Simulation summary

[PBE0] Mg6GeO8 (space group Fm-3m, No. 225): calculated bandgap = 6.8 eV
[r2SCAN+SOC] Bi2OS2 (space group Cmc21, No. 36), neutral S-site vacancy (3-fold site), 30-atom supercell, referenced to the pure elements (remark: doubtful: it includes the strain energy of another functional's geometry): E_form = 1.5 eV
[HSE06 hybrid DFT] Fe2Co3Ni2, (100) film, about 8 Å thick (on the ordered crystal's own axes), with Cu for the outermost Fe: density of states within about 0.2 eV of the Fermi energy = 0.359 states/eV per atom, spin polarization P close to the Fermi level = -30.85 %, maximum spin magnetic moment on a single atom = 3.167 Bohr magnetons
[HSE12s] Sn4AgNi2(10-11) surface (space group R-3m, No. 166), 10.9 Å thick film: calculated bandgap = 0.0 eV